{"compound": "gaseous RuOF3", "method": "PBE0-D3(BJ)", "ruthenium-fluorine bond length (central atom to ligand atom) [Å]": 1.845, "ruthenium-oxygen bond length (central atom to ligand atom) [Å]": 1.616, "net atomic charge of the central Ru (IAO analysis) [e]": 1.84, "Bader partial charge on the central ruthenium atom [e]": 2.20}
{"compound": "single In adatom supported on a MoS2 monolayer sheet", "method": "HSE06+D3(BJ)//r2SCAN+rVV10", "remark": "the same calculation in r2SCAN+rVV10 missed its lab check on metal adatoms; D3's coefficients switch near this geometry", "adatom adsorption energy, E_ads = E(slab+atom) − E(slab) − E(atom) [eV]": -1.590}
{"compound": "reaction TiCpCl3* + SiH3* → TiCpCl2* + SiH3Cl* on Si-terminated TiSi(210) (axes b < c < a)", "method": "r2SCAN+rVV10//rev-vdW-DF2", "remark": "the same calculation in rev-vdW-DF2 missed its lab check", "activation barrier with respect to the separately adsorbed reactants [eV]": 0.25}
{"compound": "Si(100) (2×1) reconstructed surface with every dimer atom capped by one Cl", "system": "reaction PH3 → PH2* + H* (opening one of the surface's Si-Si bonds), supercell area 1.18 nm², p_gas = 10 Pa", "method": "transition-state theory on r2SCAN+rVV10", "remark": "this method missed its lab check on sticking probabilities; the product can fall back, so it assumes a further step that takes 1 s; with estimated vibrations", "lg(r_net / s⁻¹) per site, competing pathways excluded, T = 150 °C": -19.1, "lg(r_net / s⁻¹) per site, competing pathways excluded, T = 250 °C": -17.3, "lg(r_net / s⁻¹) per site, competing pathways excluded, T = 350 °C": -16.6, "lg(r_net / s⁻¹) per site, competing pathways excluded, T = 450 °C": -16.1}
{"compound": "initially bare Ru(0001), then modified (added Cl: 7.9 per nm²)", "system": "recoil ejection of Cl from the surface, kick along the outward normal to the Cl atom, which has 3 Cl-Ru bonds to the surface and is outermost, 0.76 nm² cell at 0 K", "method": "r2SCAN+rVV10 on r2SCAN geometries", "remark": "the same calculation in r2SCAN missed its lab check on differences between elements' cohesive energies", "unrelaxed removal energy of neutral Cl (all atoms fixed) [eV]": 3.45}
{"compound": "Ge–N bond breaking by HF2⁻(aq) in the Ge(OH)3-NHGe(OH)3 cluster model of an oxidized Ge nitride surface", "system": "3 additional explicit water molecules, 1 M etchant, associative mechanism", "method": "ωB97M-V/C-PCM//B3LYP-D4", "remark": "this method missed its lab check", "Δ‡G at 25 °C (greatest increase from the reactants or any preceding local minimum) [kJ mol⁻¹]": 34.2, "log10 k (Eyring, per bond, k in s⁻¹, 25 °C, 1 M etchant)": 6.8}
{"compound": "quartz (SiO2)", "space_group": "#154", "system": "complex formed by the hydrogen interstitial and an oxygen self-interstitial, charge-state-specific ground-state geometry", "method": "HSEsol", "remark": "not checked against measurements", "V_rel (q = 0) [Å3]": 21.0}
{"compound": "gas-phase dissociative ionization e⁻ + Ru(C6H6)(C4H6) → Ru(C6H6)⁺ + 1,3-C4H6 + 2 e⁻", "system": "ligand: butadiene", "method": "PBE0-D3(BJ)//ωB97X-D3(BJ)", "remark": "not checked against measurements", "thermochemical threshold at 0 K [eV]": 9.75}